- 4-atom Ru nanocluster on the (101) face of α-cristobalite SiO₂ carrying 2.4 Me3SiO groups/nm² and 2.4 OH groups/nm², no chemical reaction with the support: rev-vdW-DF2 (remark: the same calculation in r2SCAN+rVV10 missed its lab check; may include a change of the surface itself; an atom lies within the surface; the flat form isn't level) energy of the heaped or upright form less the flat-lying form 0.10 eV